Calculated properties

| crystal | symmetry | system | method | remark | result |
|---|---|---|---|---|---|
| BaRuIn3 | Pm-3m | neutral Ru vacancy, 40-atom cell | HSE06 | - | DOS near E_F (about ±0.4 eV) 0.405 states/eV per atom |
| SiGe3C4 | Cm, no. 8 | - | r2SCAN | - | mean interatomic distance between silicon and its 4 nearest neighbouring atoms 1.910 Å; mean interatomic distance between germanium and its 4 nearest neighbouring atoms 1.971 Å |
| V3C (vanadium carbide) | Pnma, no. 62 | - | PBEsol+DMFT | - | largest screened d-shell local moment in the paramagnetic phase 0.156 μB; largest instantaneous d-shell moment m_inst 1.827 μB; quasi-particle mass in units of the bare band mass 1.244 |
| Zr2Hf4C3N3 | Pmm2, no. 25 | neutral missing hafnium atom (VHf) (site 1 of 4), 24-atom supercell, referenced to the pure elements | HSE06 | doubtful: it includes the strain energy of another functional's geometry | ΔE_f 6.6 eV |
| intermetallic Mg4Cu2Zn | R-3m, no. 166 | (0001)-oriented surface, slab thickness = 7.0 Å | LDA | doubtful: it includes the strain energy of another functional's geometry | γ_surf 0.9 J m-2 |
| BaNi2Ge (barium nickel germanide) | P6_3/mmc, no. 194 | - | vdW-DF2 | - | DOS near E_F (about ±0.4 eV) 0.727 states/eV per atom |
| Ge3Si | Pmc2_1, no. 26 | arsenic incorporated on the germanium sublattice (AsGe) (site 3 of 3), 1/24 substitution | r2SCAN | - | a-axis lattice constant 3.967 Å; unit-cell parameter b 6.836 Å; c-axis lattice parameter 6.521 Å; ⟨d⟩ from the doped site to its 4 NNs 2.464 Å; atomic volume change ΔΩ/Ω_0 0.416 % |
| AgMnO4 (silver manganese oxide) | P2_1/c, no. 14 | - | PBEsol | - | ΔH_f -1.0 eV atom⁻¹ |